formula	symmetry	method	B0 [GPa]
Rb2CeO3	C2/m	r2SCAN meta-GGA	65